crystal  symmetry  case  theory  remark  result
ZrCaP2  R-3m  Ti on the Zr site (Ti_Zr), 1 of 7 replaced  r²SCAN+D3(BJ)-ATM  -  density of electronic states g(E) within roughly 0.4 eV on either side of the Fermi level 0.147 states/eV per atom
Ba3Fe2InO9  P-3m1  Al substituting for Fe, 1 in 4  r2SCAN meta-GGA  -  density of electronic states g(E) within roughly 0.4 eV on either side of the Fermi level 0.303 states/eV per atom; total spin magnetic moment of the cell 9.93 Bohr magnetons; maximum atom-resolved spin moment 2.818 Bohr magnetons
Ga5Mg  R32  neutral Mg-site vacancy (V_Mg), 24-atom supercell  HISS  -  density of electronic states g(E) within roughly 0.4 eV on either side of the Fermi level 0.313 states/eV per atom
Ag5Y4Mg  P4/mmm  neutral native Ag interstitial (Ag_i), 40-atom supercell  DFT (PBEsol)  -  density of electronic states g(E) within roughly 0.4 eV on either side of the Fermi level 0.692 states/eV per atom
Ga4Pd2RuCa  R-3m  Sr on the Ca site (Sr_Ca), 1 of 4 replaced  HSE06 hybrid DFT  -  density of electronic states g(E) within roughly 0.4 eV on either side of the Fermi level 0.304 states/eV per atom
Y3Rh2AgIn3  P-62m  Pb substituting for In, 16.7% Pb  r²SCAN+rVV10  -  density of electronic states g(E) within roughly 0.4 eV on either side of the Fermi level 0.531 states/eV per atom
B11 AuTi  P4/nmm  -  MS-B86bl  -  density of electronic states g(E) within roughly 0.4 eV on either side of the Fermi level 0.555 states/eV per atom
MoCo2Ni  I4/mmm  neutral Mo-on-Ni antisite, 32-atom cell  r2SCAN meta-GGA  -  density of electronic states g(E) within roughly 0.4 eV on either side of the Fermi level 1.006 states/eV per atom
Pd2PtHf  P4/mmm  Cu on the Pd site (Cu_Pd), doped with 6.25% copper  DFT (PBEsol)  -  density of electronic states g(E) within roughly 0.4 eV on either side of the Fermi level 0.547 states/eV per atom
SnAl5Sr3Ba2  P-6m2  Ga on the Al site (Ga_Al) (3-fold site), 1 of 20 replaced  r2SCAN meta-GGA  doubtful  density of electronic states g(E) within roughly 0.4 eV on either side of the Fermi level 0.321 states/eV per atom
Sn5Ge3Si4  Pm  P substituting for Si (next to 2 Ge and 2 Si), 1 in 8  HSE06 hybrid DFT  -  density of electronic states g(E) within roughly 0.4 eV on either side of the Fermi level 0.130 states/eV per atom
Ti4Mo2Si5  C2/c  Sb substituting for Si (next to 4 Mo, 3 Si and 3 Ti), 1 in 20  vdW-DF-C09  -  density of electronic states g(E) within roughly 0.4 eV on either side of the Fermi level 0.527 states/eV per atom
In2ZnMg6  P-62m  neutral In-site vacancy (V_In), 27-atom supercell  vdW-DF2  -  density of electronic states g(E) within roughly 0.4 eV on either side of the Fermi level 0.386 states/eV per atom
Sc2MgCSb  P2/m  -  vdW-DF-C09  -  density of electronic states g(E) within roughly 0.4 eV on either side of the Fermi level 0.476 states/eV per atom
Ni2SnSb  P-6m2  neutral Sb vacancy, 32-atom cell  optB86b-vdW  -  density of electronic states g(E) within roughly 0.4 eV on either side of the Fermi level 0.533 states/eV per atom
Ir2SrAs2  I4/mmm  Si on the As site (Si_As), 1 of 10 replaced  BEEF-vdW  -  density of electronic states g(E) within roughly 0.4 eV on either side of the Fermi level 0.447 states/eV per atom